Ba3Tm2O5Cl2 (I4/mmm) / DFT-r2SCAN / barium 5p occupation number per atom 5.9 / band center ε_5p − E<sub>VBM</sub> of occupied Ba states -11.11 eV / thulium 5d occupation number per atom 1.4 / band center ε_5d − E<sub>VBM</sub> of occupied Tm states -1.93 eV / oxygen 2p occupation number per atom 5.1 / band center ε_2p − E<sub>VBM</sub> of occupied O states -1.23 eV
orthorhombic As1 Ni1 Ti1 (Pnma) / DFT-r2SCAN / avg. Bader charge (Ti) 1.36 e / avg. Bader charge (Ni) -0.24 e / avg. Bader charge (As) -1.12 e
TaV2N (C2/m) / DFT-r2SCAN / bulk elastic modulus 251 GPa
HfTa(AsO4)3 (R3c) / DFT-r2SCAN / size of the Ta NMR quadrupolar coupling C<sub>Q</sub> 34.4 MHz / position of the highest-frequency peak in the tantalum NQR spectrum 7.38 MHz / EFG tensor eigenvalue V<sub>zz</sub> for As -5.44 ×10²¹ V/m² / As quadrupolar asymmetry parameter η<sub>Q</sub> 0.46 / size of the As NMR quadrupolar coupling C<sub>Q</sub> 40.9 MHz / position of the highest-frequency peak in the arsenic NQR spectrum 21.2 MHz
AcZnAl3 (I4mm) / DFT-r2SCAN / reflection dip wavelength λ<sub>dip</sub> 740 nm / reflectance at the dip 57 %
Sc2PtAu (Fm-3m), 197Au Mössbauer spectrum / DFT-r2SCAN / Au quadrupole splitting 0.00 mm/s
triclinic At2 Ca1 H1 (P-1) / r²SCAN+rVV10 shifted to the HSE06 gap / n(589 nm) nearly ⊥ ab 2.04 / real part of the refractive index at 589 nm with the electric field 39° off the b axis 2.08 / n(589 nm) at 40° from the a axis 2.09
monoclinic Fe1 Ir5 (P2/m) / DFT-r2SCAN / ⟨V<sub>Bader</sub>⟩(Fe) 9.4 Å^3 / ⟨V<sub>Bader</sub>⟩(Ir) 14.8 Å^3
ScFePH (P4/nmm) / DFT-r2SCAN / absorptive part of the interband relative permittivity at 0.5 eV 38 / absorptive part of the interband relative permittivity at 0.75 eV 28 / absorptive part of the interband relative permittivity at 1 eV 30 / absorptive part of the interband relative permittivity at 1.25 eV 31 / absorptive part of the interband relative permittivity at 1.5 eV 26 / absorptive part of the interband relative permittivity at 2 eV 17
triclinic Au1 Ga1 Zn6 (P-1) / DFT-r2SCAN / ⟨V<sub>Bader</sub>⟩(Au) 22.1 Å^3 / ⟨V<sub>Bader</sub>⟩(Zn) 14.6 Å^3 / ⟨V<sub>Bader</sub>⟩(Ga) 16.9 Å^3
monoclinic Cd1 Cu2 Ge1 S3 Se1 (Cm) / r²SCAN + SOC / spin splitting of the valence band 5 meV / α (VB spin splitting) 0.29 eV Å / conduction-band spin splitting Δ<sub>c</sub> 2 meV / conduction-band spin-splitting constant α 0.25 eV Å
tetragonal Ag1 Mn1 Zn4 (P4/mmm) / DFT-r2SCAN / avg. Bader charge (Mn) 0.44 e / avg. Bader charge (Ag) -0.22 e / avg. Bader charge (Zn) -0.05 e
YSc3Zn4 (P4/mmm) / DFT-r2SCAN / formation energy from the elements -0.39 eV per atom
orthorhombic Ag2 S1 Se2 Sn1 (Cmc2<sub>1</sub>) / DFT-HSE06 / theoretical energy band gap 0.82 eV
triclinic F2 Fe1 Li3 O8 P2 V1 (P-1) / r²SCAN+U shifted to the HSE06 gap / theoretical E<sub>onset</sub> − E<sub>g</sub> 1.18 eV / direct absorption edge (α = 10 μm⁻¹) 5.87 eV / α<sub>direct</sub> at λ = 589 nm 0.074 per μm / theoretical maximum power conversion efficiency of a 0.5 μm thick solar cell from direct absorption 2.8 %
Pd14AgZn (Amm2) / DFT-r2SCAN / volume per atom 15.0 A^3/atom